Calculated properties

Compound, Space group, System, Theory, Remark, Result
beta-Si3N4, P63/m, "vacancy of Si, in its lowest form at each charge", DD-r2SCAN, not checked against measurements, "relaxation volume (charge -1, Fermi level at the valence band top) -1.4 Å³; relaxation volume (charge -1, Fermi level at the conduction band bottom) -3.6 Å³"
3C-silicon carbide, F-43m, "substitutional molybdenum on the silicon site (MoSi), most stable configuration of each charge state", DD-r2SCAN, not checked against measurements, "relaxation volume (charge +2, Fermi level at the valence band top) 5.0 Å³; relaxation volume (charge +2, Fermi level at the conduction band bottom) 4.4 Å³; slope of the formation energy with tensile biaxial strain in the (001) plane (charge +2, Fermi level at the valence band top) -99 meV/%; slope of the formation energy with tensile strain under uniaxial stress along [110] (charge +2, Fermi level at the valence band top) -52 meV/%"
B2 ruthenium aluminide, -, substitutional beryllium on the ruthenium site (BeRu), RPBE, not checked against measurements, relaxation volume -1.7 Å³; slope of the formation energy with tensile biaxial strain in the (001) plane 21 meV/%; slope of the formation energy with tensile strain under uniaxial stress along [100] 7 meV/%
o-hafnium oxide, Pca21, "substitutional indium on the hafnium site (InHf), most stable configuration of each charge state", DD-r2SCAN, not checked against measurements, "relaxation volume (charge -1, Fermi level at the valence band top) 3.6 Å³; relaxation volume (charge -1, Fermi level at the conduction band bottom) 1.7 Å³; slope of the formation energy with tensile biaxial strain in the (001) plane (charge -1, Fermi level at the valence band top) -59 meV/%; slope of the formation energy with tensile strain under uniaxial stress along [100] (charge -1, Fermi level at the valence band top) 0 meV/%"
C54 TiSi2, Fddd, Pt on Ti's site, PBEsol, not checked against measurements, relaxation volume -1.6 Å³; slope of the formation energy with tensile biaxial strain in the (001) plane 23 meV/%; slope of the formation energy with tensile strain under uniaxial stress along [100] 30 meV/%
α-gallium nitride, -, "fluorine at an interstitial site (F_{i}), at the energy minimum of the migration path", r²SCAN, a rival form or path lies close; not checked against measurements, "relaxation volume (charge -1, Fermi level at the valence band top) 8.3 Å³; relaxation volume (charge -1, Fermi level at the conduction band bottom) 2.6 Å³"
β-gallium oxide, -, "substitutional osmium on the gallium site (OsGa), most stable configuration of each charge state", HSE06, not checked against measurements, relaxation volume (charge 0) 4.4 Å³
diamond cubic silicon, -, "gallium at an interstitial site (Ga_{i}), most stable configuration of each charge state", HSE06, -, "relaxation volume (charge +1, Fermi level at the valence band top) 14.9 Å³; relaxation volume (charge +1, Fermi level at the conduction band bottom) 12.1 Å³; slope of the formation energy with tensile biaxial strain in the (001) plane (charge +1, Fermi level at the valence band top) -115 meV/%; slope of the formation energy with tensile strain under uniaxial stress along [110] (charge +1, Fermi level at the valence band top) -54 meV/%"
wurtzite aluminum nitride, -, "aluminum vacancy next to substitutional yttrium on the aluminum site (VAl–YAl), most stable configuration of each charge state", HSE06, not checked against measurements, "relaxation volume (charge -3, Fermi level at the valence band top) 17.2 Å³; relaxation volume (charge -3, Fermi level at the conduction band bottom) -3.8 Å³; slope of the formation energy with tensile biaxial strain in the (001) plane (charge -3, Fermi level at the valence band top) -897 meV/%; slope of the formation energy with tensile strain under uniaxial stress along [100] (charge -3, Fermi level at the valence band top, minimum over orientations) -335 meV/%; slope of the formation energy with tensile strain under uniaxial stress along [100] (charge -3, Fermi level at the valence band top, maximum over orientations) -310 meV/%"
IGZO (InGaZnO4), P2/m, "substitutional lithium on the zinc site next to substitutional aluminum on the zinc site (LiZn–AlZn), cation-ordered structure, lowest-energy configuration for each charge state", HSEsol, not checked against measurements, relaxation volume (charge 0) -7.6 Å³; slope of the formation energy with tensile biaxial strain in the (001) plane (charge 0) 64 meV/%; slope of the formation energy with tensile strain under uniaxial stress along [100] (charge 0) 23 meV/%
copper dialuminide (CuAl2), I4/mcm, "oxygen diffusing interstitially, O surrounded by 2 Al and 2 Cu at the rate-determining saddle point for three-dimensional diffusion", r²SCAN, "rough, from a coarse k-mesh", relaxation volume 10.1 Å³
B1 magnesium oxide, -, "oxygen vacancy (VO), most stable configuration of each charge state", DD-r2SCAN, not checked against measurements, "relaxation volume (charge +1, Fermi level at the valence band top) 2.4 Å³; relaxation volume (charge +1, Fermi level at the conduction band bottom) 12.8 Å³"
quartz (silica), P3221, "substitutional osmium on the silicon site (OsSi), most stable configuration of each charge state", r²SCAN, not checked against measurements, "relaxation volume (charge -1, Fermi level at the valence band top) 16.8 Å³; relaxation volume (charge -1, Fermi level at the conduction band bottom) 1.9 Å³"
W, Im-3m, Ti on W's site, r²SCAN, the same calculation in PBEsol missed its lab check, relaxation volume -0.5 Å³; slope of the formation energy with tensile biaxial strain in the (110) plane 13 meV/%; slope of the formation energy with tensile strain under uniaxial stress along [100] 5 meV/%
Cu, Fm-3m, W on Cu's site, r²SCAN, the same calculation in PBEsol missed its lab check, relaxation volume 5.9 Å³; slope of the formation energy with tensile biaxial strain in the (111) plane -77 meV/%; slope of the formation energy with tensile strain under uniaxial stress along [100] -10 meV/%
monoclinic zirconia, -, "oxygen vacancy next to substitutional silicon on the zirconium site (VO–SiZr), most stable configuration of each charge state", HSE06, not checked against measurements, relaxation volume (charge 0) 2.4 Å³; slope of the formation energy with tensile biaxial strain in the (001) plane (charge 0) 29 meV/%; slope of the formation energy with tensile strain under uniaxial stress along [100] (charge 0) 11 meV/%
rutile germanium dioxide, P42/mnm, "fluorine at an interstitial site (F_{i}), at the energy minimum of the migration path", HSE06, a rival form or path lies close; not checked against measurements, "relaxation volume (charge -1, Fermi level at the valence band top) 7.5 Å³; relaxation volume (charge -1, Fermi level at the conduction band bottom) -1.0 Å³"
zinc-blende AlAs, F-43m, "O on As's site, in its lowest form at each charge", HSE06, not checked against measurements, "relaxation volume (charge +1, Fermi level at the valence band top) -19.8 Å³; relaxation volume (charge +1, Fermi level at the conduction band bottom) -23.2 Å³; slope of the formation energy with tensile biaxial strain in the (001) plane (charge +1, Fermi level at the valence band top) 98 meV/%; slope of the formation energy with tensile strain under uniaxial stress along [110] (charge +1, Fermi level at the valence band top, minimum over orientations) 4 meV/%; slope of the formation energy with tensile strain under uniaxial stress along [110] (charge +1, Fermi level at the valence band top, maximum over orientations) 92 meV/%"
theta-alumina, -, "aluminum vacancy next to substitutional nitrogen on the oxygen site (VAl–NO), most stable configuration of each charge state", DD-r2SCAN, not checked against measurements, "relaxation volume (charge +1, Fermi level at the valence band top) 1.5 Å³; relaxation volume (charge +1, Fermi level at the conduction band bottom) 8.7 Å³"
A-lanthanum oxide, -, "substitutional nickel on the lanthanum site (NiLa), most stable configuration of each charge state", HSE06, not checked against measurements, "relaxation volume (charge -1, Fermi level at the valence band top) -1.3 Å³; relaxation volume (charge -1, Fermi level at the conduction band bottom) -2.2 Å³"
body-centered cubic molybdenum, -, aluminum at a substitutional site (AlMo), PBEsol, this method missed its lab check, relaxation volume -1.3 Å³; slope of the formation energy with tensile biaxial strain in the (110) plane 24 meV/%; slope of the formation energy with tensile strain under uniaxial stress along [100] 11 meV/%
fcc Ir, Fm-3m, "Si on Ir's site next to a vacancy of Ir, in the lowest form on its migration path", RPBE, the same calculation in PBEsol missed its lab check, relaxation volume -6.8 Å³
BN, F-43m, "interstitial N, in its lowest form at each charge", r²SCAN, not checked against measurements, "relaxation volume (charge +1, Fermi level at the valence band top) 10.6 Å³; relaxation volume (charge +1, Fermi level at the conduction band bottom) 11.1 Å³; slope of the formation energy with tensile biaxial strain in the (001) plane (charge +1, Fermi level at the valence band top, minimum over orientations) -516 meV/%; slope of the formation energy with tensile biaxial strain in the (001) plane (charge +1, Fermi level at the valence band top, maximum over orientations) -190 meV/%; slope of the formation energy with tensile strain under uniaxial stress along [110] (charge +1, Fermi level at the valence band top, minimum over orientations) -260 meV/%; slope of the formation energy with tensile strain under uniaxial stress along [110] (charge +1, Fermi level at the valence band top, maximum over orientations) -96 meV/%"
rhombohedral perovskite lanthanum aluminate, -, "oxygen vacancy next to a lanthanum vacancy (VO–VLa), most stable configuration of each charge state", HSE06, "rough, as the host's stress is far from linear; not checked against measurements", relaxation volume (charge 0) -0.7 Å³